Computed values

r²SCAN+rVV10 run on zero-bias MIM junction of FE ZrO2(001) (Pca2_1) with W(110) on both sides, 8 cation planes thick, bcc W strained to fit the film, abrupt single-domain model, polarization counted from cubic fluorite, with 1/2 F added for each outermost cation at its top interface, polarized toward the top interface, at the interface that the polarization points away from (remark: not checked against measurements) finished: areal density of contacts from the film's O to the electrode's W = 17.5 per nm², shortest length of contacts from the film's O to the electrode's W = 2.04 Å, mean length of contacts from the film's O to the electrode's W = 2.16 Å, areal density of contacts from the film's Zr to the electrode's W = 28.8 per nm², shortest length of contacts from the film's Zr to the electrode's W = 2.98 Å, mean length of contacts from the film's Zr to the electrode's W = 3.46 Å